Within MACE-MPA-0+D3(BJ) (machine-learned potential), trigonal ZrTiS$_{2}$Se$_{2}$ (P3m1) ((0001) plane strained biaxially by -3%) is found to have an E$_{strained}$ − E$_{unstrained}$ of 19.71 meV atom⁻¹ and a direction-averaged in-plane stress σ$_{ip}$ (positive for tension) of -5.108 GPa.
calcite-type GaBO$_{3}$ ((0001) plane strained biaxially by +1.2%) was studied in DFT (r2SCAN), where its E$_{strained}$ − E$_{unstrained}$ equals 3.862 meV atom⁻¹ and its direction-averaged in-plane stress σ$_{ip}$ (positive for tension) equals 6.212 GPa.
hexagonal La$_{5}$Sn$_{3}$ (P6$_{3}$/mcm) ((10$\bar{1}$0) plane strained biaxially by +2%) was studied in MACE-MPA-0 (machine-learned potential), where its E$_{strained}$ − E$_{unstrained}$ equals 4.816 meV atom⁻¹ and its direction-averaged in-plane stress σ$_{ip}$ (positive for tension) equals 1.239 GPa.
orthorhombic Rb$_{2}$PtS$_{2}$ (Immm) ((001) plane strained biaxially by -3%) was studied in DFT (PBE), where its E$_{strained}$ − E$_{unstrained}$ equals 15.65 meV atom⁻¹ and its direction-averaged in-plane stress σ$_{ip}$ (positive for tension) equals -3.082 GPa.
Within DFT (r2SCAN), rhombohedral NaBiTi$_{2}$O$_{6}$ (R3) (uniaxial strain ∥ [0001]: +1.6%, transverse dimensions constant) is found to have an E$_{strained}$ − E$_{unstrained}$ of 1.637 meV atom⁻¹ and a tension-positive uniaxial stress of 2.750 GPa.
Within DFT (PBEsol), In2AsP (P-4m2) (-2.4% biaxial strain in the (001) plane) is found to have an E$_{strained}$ − E$_{unstrained}$ of 8.218 meV atom⁻¹ and a direction-averaged in-plane stress σ$_{ip}$ (positive for tension) of -2.105 GPa.
Pr2TiAlO6 (R-3) (-0.5% [0001] uniaxial strain) was studied in SevenNet-l3i5 (machine-learned potential), where its E$_{strained}$ − E$_{unstrained}$ equals 0.180 meV atom⁻¹ and its tension-positive uniaxial stress equals -1.001 GPa.
Within PET-OMat-S (machine-learned potential), CuCo2CrO4 (C2/m) (+1% biaxial strain in the (001) plane, other dimensions held) is found to have an E$_{strained}$ − E$_{unstrained}$ of 2.712 meV atom⁻¹ and a direction-averaged in-plane stress σ$_{ip}$ (positive for tension) of 4.132 GPa.
Within PET-MAD-S 1.6 (machine-learned potential), a sheet of ScInNb2S4Se4 (+2% biaxial strain in its plane) is found to have an E$_{strained}$ − E$_{unstrained}$ of 5.641 meV atom⁻¹ and a mean normal membrane stress (tension positive) of 1.120 N/m.
Within SevenNet-0+D3(BJ) (machine-learned potential), SnSiO4 (Cmmm) (-0.75% biaxial strain in the (001) plane) is found to have an E$_{strained}$ − E$_{unstrained}$ of 1.435 meV atom⁻¹ and a direction-averaged in-plane stress σ$_{ip}$ (positive for tension) of -3.071 GPa.
Within PET-MAD-S 1.6 (machine-learned potential), Zr2CN (R-3m) (-0.5% biaxial strain in the (0001) plane) is found to have an E$_{strained}$ − E$_{unstrained}$ of 0.911 meV atom⁻¹ and a direction-averaged in-plane stress σ$_{ip}$ (positive for tension) of -2.322 GPa.
orthorhombic TiNbGa$_{2}$ (Pmmm) ((001) plane strained biaxially by -1.5%) was studied in SevenNet-l3i5 (machine-learned potential), where its E$_{strained}$ − E$_{unstrained}$ equals 3.368 meV atom⁻¹ and its direction-averaged in-plane stress σ$_{ip}$ (positive for tension) equals -2.228 GPa.
monoclinic FeNiO$_{2}$ (C2/m) ((100) plane strained biaxially by +2%) was studied in MACE-MPA-0 (machine-learned potential) (remark: doubtful), where its E$_{strained}$ − E$_{unstrained}$ equals 7.215 meV atom⁻¹ and its direction-averaged in-plane stress σ$_{ip}$ (positive for tension) equals 5.608 GPa.
Within GFN1-xTB (tight binding), rhombohedral Ti$_{4}$NbN$_{5}$ (R$\bar{3}$m) (ε_[0001] = -0.8%, uniaxial) is found to have an E$_{strained}$ − E$_{unstrained}$ of 0.464 meV atom⁻¹ and a tension-positive uniaxial stress of -2.199 GPa.
cubic Ge$_{3}$N$_{4}$ (I$\bar{4}$3d) (ε_[110] = -1.2%, uniaxial) was studied in MACE-MPA-0 (machine-learned potential), where its E$_{strained}$ − E$_{unstrained}$ equals 1.260 meV atom⁻¹ and its tension-positive uniaxial stress equals -2.825 GPa.
Within MACE-MPA-0 (machine-learned potential), Cu2ZnHfSe4 (I-4) (+2% uniaxial strain along [001]) is found to have an E$_{strained}$ − E$_{unstrained}$ of 0.929 meV atom⁻¹ and a tension-positive uniaxial stress of 0.633 GPa.
trigonal InBNSb (P3m1) (biaxially strained by +1.5% in the (11$\bar{2}$0) plane, cell otherwise fixed) was studied in PET-MAD-S 1.6 (machine-learned potential), where its E$_{strained}$ − E$_{unstrained}$ equals 4.906 meV atom⁻¹ and its direction-averaged in-plane stress σ$_{ip}$ (positive for tension) equals 2.968 GPa.
Within rigid-ion Morse (force field), tetragonal Ba$_{2}$LiScO$_{4}$ (P4/mmm) (biaxially strained by +1% in the (001) plane, cell otherwise fixed) is found to have an E$_{strained}$ − E$_{unstrained}$ of 2.051 meV atom⁻¹ and a direction-averaged in-plane stress σ$_{ip}$ (positive for tension) of 1.761 GPa.
orthorhombic ZnHgSSe (Pmm2) (biaxially strained by +3% in the (001) plane, cell otherwise fixed) was studied in Stillinger-Weber (force field), where its E$_{strained}$ − E$_{unstrained}$ equals 19.90 meV atom⁻¹ and its direction-averaged in-plane stress σ$_{ip}$ (positive for tension) equals 4.223 GPa.
Within GFN1-xTB (tight binding), cubic In$_{4}$SbP$_{3}$ (P$\bar{4}$3m) (biaxially strained by +4.5% in the (001) plane, cell otherwise fixed) is found to have an E$_{strained}$ − E$_{unstrained}$ of 42.42 meV atom⁻¹ and a direction-averaged in-plane stress σ$_{ip}$ (positive for tension) of 4.834 GPa.
Within MACE-MPA-0 (machine-learned potential), FeB-type TiSi ((100) plane strained biaxially by +2%) is found to have an E$_{strained}$ − E$_{unstrained}$ of 8.160 meV atom⁻¹ and a direction-averaged in-plane stress σ$_{ip}$ (positive for tension) of 4.414 GPa.
β-GaS (P6$_{3}$/mmc) (biaxially strained by +4.5% in the (0001) plane, cell otherwise fixed) was studied in PBE+D3, where its E$_{strained}$ − E$_{unstrained}$ equals 33.04 meV atom⁻¹ and its direction-averaged in-plane stress σ$_{ip}$ (positive for tension) equals 5.003 GPa.
Within PET-OMat-S (machine-learned potential), hexagonal MgCo$_{6}$Ge$_{3}$Si$_{3}$ (P$\bar{6}$m2) ((0001) plane strained biaxially by -1.2%) is found to have an E$_{strained}$ − E$_{unstrained}$ of 3.799 meV atom⁻¹ and a direction-averaged in-plane stress σ$_{ip}$ (positive for tension) of -4.190 GPa.
trigonal TiZrS$_{4}$ (P3m1) (ε_[11$\bar{2}$0] = +0.75%, uniaxial) was studied in PBE+D3(BJ), where its E$_{strained}$ − E$_{unstrained}$ equals 0.409 meV atom⁻¹ and its tension-positive uniaxial stress equals 0.968 GPa.
orthorhombic SnAl$_{2}$ (Immm) ((010) plane strained biaxially by -1.6%) was studied in PET-OMAD-S (machine-learned potential), where its E$_{strained}$ − E$_{unstrained}$ equals 2.745 meV atom⁻¹ and its direction-averaged in-plane stress σ$_{ip}$ (positive for tension) equals -1.350 GPa.
Within SevenNet-l3i5 (machine-learned potential), monoclinic InGa$_{5}$N$_{6}$ (Cm) ((001) plane strained biaxially by -0.5%) is found to have an E$_{strained}$ − E$_{unstrained}$ of 0.556 meV atom⁻¹ and a direction-averaged in-plane stress σ$_{ip}$ (positive for tension) of -1.438 GPa.
Within PET-OMAD-S (machine-learned potential), monoclinic Sn$_{2}$Ge$_{5}$Si (Pm) (uniaxial strain ∥ [100]: +4.5%, transverse dimensions constant) is found to have an E$_{strained}$ − E$_{unstrained}$ of 14.67 meV atom⁻¹ and a tension-positive uniaxial stress of 4.011 GPa.
Within MACE-MPA-0 (machine-learned potential), rhombohedral TiSi$_{6}$C$_{7}$ (R3m) (biaxially strained by +1.5% in the (0001) plane, cell otherwise fixed) is found to have an E$_{strained}$ − E$_{unstrained}$ of 7.977 meV atom⁻¹ and a direction-averaged in-plane stress σ$_{ip}$ (positive for tension) of 7.554 GPa.
Within DFT (LDA), tetragonal CaCu$_{2}$O$_{2}$ (I4$_{1}$/amd) (ε_[110] = +0.8%, uniaxial) is found to have an E$_{strained}$ − E$_{unstrained}$ of 0.167 meV atom⁻¹ and a tension-positive uniaxial stress of 0.548 GPa.
Within PET-OMat-S+D3(BJ) (machine-learned potential), trigonal Ga$_{2}$TeSe (P3m1) ((0001) plane strained biaxially by -1.6%) is found to have an E$_{strained}$ − E$_{unstrained}$ of 4.246 meV atom⁻¹ and a direction-averaged in-plane stress σ$_{ip}$ (positive for tension) of -1.615 GPa.
Within DFT (PBEsol), a 2D slab of GeGaSbTe$_{4}$ (+2.4% in-plane biaxial strain) is found to have an E$_{strained}$ − E$_{unstrained}$ of 5.745 meV atom⁻¹ and a mean normal membrane stress (tension positive) of 2.366 N/m.
Within MACE-MPA-0 (machine-learned potential), MgZnO2 (R-3m) (+1% uniaxial strain along [0001]) is found to have an E$_{strained}$ − E$_{unstrained}$ of 0.804 meV atom⁻¹ and a tension-positive uniaxial stress of 2.596 GPa.